Calculated properties

compound	case	theory	remark	ε(+1/0) − E$_{VBM}$ (monolayer WSe$_{2}$) [eV]
a Se vacancy with added F near the interface of amorphous Al2O3 on monolayer WSe2	1.6 Å into the monolayer WSe2 from interface 1	TASK	one site in one model; a metastable level in HSE06; the same calculation in HSE06 missed its lab check	0.70